Simulation summary

Within vdW-DF-cx, Na₂H₃CO₄F in P2₁/m, #11 (+2% equibiaxial strain in (010)) (remark: doubtful) is found to have a reciprocal of the direction-averaged inverse hole effective mass of 6.452 m_0.